compound & system & method & remark & result \\
\hline
HfO$_2$/SiO$_2$ on a (001)-oriented silicon substrate & O vacancy (charge +2; 0.5 Å into the amorphous SiO2 from the SiO2/HfO2 interface nearest the channel's upper face; nearest its centre are O at 1.5 Å, Si at 1.9 Å and O at 1.9 Å) in a stack & PBEsol on HSE06 geometries & atoms' shifts narrowly missed their lab check; one small model of the interface; includes a wider rearrangement of the stack; the defect has rebonded away from its first site & initial-state O 1s XPS shift produced by the defect at a single atomic site 1.5 Å from its center 0.70 eV; initial-state Si 2p XPS shift produced by the defect at a single atomic site 1.9 Å from its center 0.30 eV; initial-state O 1s XPS shift produced by the defect at a single atomic site 1.9 Å from its center 1.21 eV; initial-state O 1s XPS shift produced by the defect at a single atomic site 2.0 Å from its center 0.37 eV; initial-state Hf 4f XPS shift produced by the defect at a single atomic site 2.2 Å from its center 0.56 eV; initial-state O 1s XPS shift produced by the defect at a single atomic site 2.5 Å from its center 0.62 eV \\
bare anatase TiO2(101) & reaction Ti(tfac)2* + Htfac(g) → Ti(tfac)3* + H* (on O) (tfac = trifluoroacetylacetonate) at a top Ti atom (originally bonded to 5 O), 1.55 nm² cell & RPBE//r2SCAN+rVV10 & not checked against measurements; a state may be metastable; crowded by its periodic images & ΔE of ligand uptake 0.38 eV \\